Computed values

GGA-PBEsol run on (100) Ni2UP2 surface (space group I4/mmm, No. 139), 5.6 Å thick layer (remark: doubtful) finished: electronic density of states near the Fermi level (within about 0.2 eV) = 1.396 states/eV per atom, spin polarisation near the Fermi level = 19.90 %, maximum spin magnetic moment on a single atom = 2.083 Bohr magnetons
PBEsol+D3 run on (110) ZnAgTe2 surface (space group I-42d, No. 122), 8.8 Å thick layer finished: electronic density of states near the Fermi level (within about 0.2 eV) = 0.669 states/eV per atom
HSE run on (11-20) WNb2CN2 surface (space group P-6m2, No. 187), 8.8 Å thick layer finished: electronic density of states near the Fermi level (within about 0.2 eV) = 0.270 states/eV per atom
r²SCAN run on WTa3, thin (110)-oriented layer, t ≈ 9 Å, outermost W atoms replaced with Re finished: electronic density of states near the Fermi level (within about 0.2 eV) = 0.918 states/eV per atom
r²SCAN run on Ag2AuMg3, thin (101)-oriented layer, around 9 Å thick, {310} surface in the parent cubic setting, substitutional Cd on the outermost Ag sites finished: electronic density of states near the Fermi level (within about 0.2 eV) = 0.374 states/eV per atom
HSE run on (101) RhFe4Zr5 surface (space group P4/mmm, No. 123), 9.3 Å thick layer finished: electronic density of states near the Fermi level (within about 0.2 eV) = 0.528 states/eV per atom, spin polarisation near the Fermi level = -0.46 %, maximum spin magnetic moment on a single atom = 2.863 Bohr magnetons
LDA run on (100) ScLa2Te2S2 surface (space group I4/mmm, No. 139), 9.5 Å thick layer finished: electronic density of states near the Fermi level (within about 0.2 eV) = 0.635 states/eV per atom
HSE run on In2Ti4Hf2C (space group I4/mmm, No. 139) finished: electronic density of states near the Fermi level (within about 0.2 eV) = 0.554 states/eV per atom
r²SCAN run on Ga2Ni4Y2Sr (space group C2/m, No. 12) finished: electronic density of states near the Fermi level (within about 0.2 eV) = 0.570 states/eV per atom
r²SCAN run on WIr2Al (space group P4/mmm), (110) surface, 10.0 Å film finished: electronic density of states near the Fermi level (within about 0.2 eV) = 0.598 states/eV per atom
WC run on (110) AuLa2Ge surface (space group Fm-3m, No. 225), 10.5 Å thick layer finished: electronic density of states near the Fermi level (within about 0.2 eV) = 1.000 states/eV per atom
LDA run on La2Sb (space group P4/nmm), (101) surface, 16.4 Å film finished: electronic density of states near the Fermi level (within about 0.2 eV) = 1.327 states/eV per atom